Formula & Case & Method & Remark & Kinetic energy of the departing fragment along the surface normal at t = 12.3 fs [eV] & Kinetic energy of the departing fragment along the surface normal at t = 25.65 fs [eV] & Kinetic energy of the departing fragment along the surface normal at t = 38.64 fs [eV] & Kinetic energy of the departing fragment along the surface normal at t = 54.2 fs [eV] & Kinetic energy of the departing fragment along the surface normal at t = 71 fs [eV] & Kinetic energy of the departing fragment along the surface normal at t = 90.57 fs [eV] \\
\hline
adsorbate-free monoclinic HfO$_{2}$(001) surface after reconstruction & recoil ejection of Hf from the surface, kick 50° from the outward normal at a random open azimuth to the Hf atom, which has 5 Hf-O bonds to the surface and lies 0.92 Å below the highest atom, 1.06 nm² cell at 0 K, one trajectory after a recoil of 41.04 eV, the departing fragment being the kicked atoms with any ligands that hung on them, less any that have broken away & r2SCAN molecular dynamics & may be off, as the trajectory didn't conserve energy well & 16.02 & 13.86 & 10.85 & 8.54 & 6.30 & 5.85 \\